Computed values

monoclinic Mg₃BaGeN₄ in No. 8; HSE06; formation energy: -0.66 eV per atom
Ag2HgSnTe4 in I-42m, (001) surface; the study of adsorption in HSE06+D4 (starting from r2SCAN+rVV10's structures); CO adsorption energy (HSE06+D4): -0.17 eV